Simulation summary

Compound	Space group	System	Method	Ionization potential [eV]
ordered InP₀.₅As₀.₅	P3m1	(11-20)-oriented surface, 4.2 Å thick	HSE06@PBE	5.81